Calculated properties

When Sn_Ga+F near the a-SiO2/a-InGaZnO4 interface (model 2) (2.5 Å into the amorphous InGaZnO4 from interface 1) is calculated with TASK (remark: one site in one model; a metastable level in HSE06; the glass itself may hold the carrier; includes a wider rearrangement of the stack; its depth differs with its charge; the same calculation in HSE06 missed its lab check), the Et − Ev (+2/+1), a-InGaZnO4 is 2.13 eV.

When an O vacancy decorated with H and F near the interface of amorphous Al2O3 on amorphous InGaZnO4 (0.7 Å into the amorphous InGaZnO4 from interface 2) is calculated with HSE06 (remark: one site in one model; one charge is only metastable; an unsure charge correction; this method missed its lab check), the Et − Ev (+2/+1), a-InGaZnO4 is 5.85 eV.